Simulation summary

We ran r2SCAN on an interstitial phosphorus atom in Mo₃Si (Pm3̄n) (remark: not checked against measurements; a host atom left its site as it relaxed) and found that its formation energy relative to the most stable P site in the extreme Mo-rich limit, where a native defect has zero formation energy is 6.99 eV, its formation energy relative to the most stable P site in the extreme Si-rich limit, where a native defect has zero formation energy is 4.66 eV and its E_f − E_f,min for P sites at mid-range chemical potentials is 5.53 eV. When an interstitial phosphorus atom in TiSi₂ (Fddd) (a shortest, b intermediate, c longest) is calculated with PBEsol (remark: not checked against measurements; a host atom left its site as it relaxed), the formation energy relative to the most stable P site in the extreme Ti-rich limit, where a native defect has zero formation energy is 3.51 eV, the formation energy relative to the most stable P site in the extreme Si-rich limit, where a native defect has zero formation energy is 1.75 eV and the E_f − E_f,min for P sites at mid-range chemical potentials is 2.63 eV. When off-center P on the V site in VSi₂ (P6₂22) is calculated with r2SCAN (remark: not checked against measurements), the formation energy relative to the most stable P site in the extreme V-rich limit, where a native defect has zero formation energy is 5.81 eV, the formation energy relative to the most stable P site in the extreme Si-rich limit, where a native defect has zero formation energy is 0.54 eV and the E_f − E_f,min for P sites at mid-range chemical potentials is 3.17 eV.